MACE-MPA-0 (machine-learned potential) gives tetragonal SnGaAlMgAs₄ (#82) (at 1 GPa) (remark: without LO-TO splitting) a maximum zone-center phonon frequency (no LO-TO splitting) of 326 cm⁻¹.
PBEsol predicts that tetragonal intermetallic Fe₅NiGa₂ (#139) has a volume of 11.5 A^3/atom.
PBEsol predicts that tetragonal calcium barium telluride (Ca₄BaTe₅) (#139) has a volume of 33.6 A^3/atom.
rev-vdW-DF2 predicts that tetragonal intermetallic RhNi₂AgAl₄ (#123) has a volume of 13.4 A^3/atom.
PBEsol gives cubic cesium rubidium vanadium nitride (CsRbV₂N₄) (#216) a calculated min. direct gap of 0.597 eV.
PBEsol gives orthorhombic magnesium titanium nitride (MgTiN₂) (#62) (remark: without LO-TO splitting) a maximum zone-center phonon frequency (no LO-TO splitting) of 739 cm⁻¹.
TM predicts that orthorhombic iron germanide (Fe₅Ge) (#65) has a N(E) within ~0.2 eV of EF of 0.722 states/eV per atom, a spin polarization ratio near the Fermi energy of -16.07 % and a largest local magnetic moment (spin contribution) of 2.505 Bohr magnetons.
LDA predicts that KInS (P21/m) (remark: doubtful: it relaxed to a cell whose proportions differ from the given one's by over 8%) has a bulk modulus B of 23 GPa.
PBEsol gives orthorhombic vanadium molybdenum phosphide (VMoP₂) (#26) (2 + 2 superlattice) a N(E) within ~0.4 eV of EF of 0.496 states/eV per atom, a Voigt–Reuss–Hill shear modulus of 136.9 GPa, an aggregate Young's modulus Y (VRH) of 337.9 GPa, a ν (Hill average) of 0.234, a longitudinal acoustic velocity (polycrystalline average) of 7.841 km/s and a polycrystalline shear wave velocity of 4.619 km/s.
PBEsol gives orthorhombic lead thiosilicate (Pb₂SiS₄) (#40) a static dielectric constant of 29.3.
PBEsol gives monoclinic manganese telluride (MnTe₅) (#10) a volume of 29.2 A^3/atom.
r2SCAN predicts that tetragonal Cu₂AuSbS₄ (#121) (+1% uniaxial strain along [001]) has an average Poisson strain of -0.411 %.
OFR2 predicts that trigonal hafnium zirconium niobium nitride (Hf₂ZrNbN₄) (#156) (remark: doubtful: it includes the strain energy of another functional's geometry) has a formation energy of -1.79 eV/atom.
Tersoff (force field) predicts that Ge2Si (I41/amd) (+2% biaxial strain in the (110) plane) has a volume of 22.2 A^3/atom.
LDA gives rhombohedral intermetallic Ta₅V₂ (#166) a calculated VBM–CBM gap of 0.00 eV.
Stillinger-Weber (force field) predicts that CdHg3SSeTe2 (Amm2) has a bulk modulus B of 48 GPa.